Calculated properties

We ran r²SCAN on an O atom (bonded to 1 In and 3 Zn; 3.60 Å from the defect) at an O vacancy holding one H (charge -1; as H on metal; the missing O was bonded to 1 In and 2 Ga; nearest metals Ga at 1.7 Å, Ga at 1.8 Å, In at 2.5 Å, Ga at 3.4 Å and Zn at 3.4 Å) in amorphous InGaZnO4 (cooled at 270 K/ps) (remark: such values missed their lab check; a learned potential made the glass; metals trap two of the electrons, and in HSE06 such forms are almost never as stable as charge +1; includes a lasting rearrangement of the glass; the sign means little, as η is near 1) and found that its ¹⁷O NMR quadrupolar coupling parameter C_Q is -1.32 MHz and its η (EFG) is 0.92.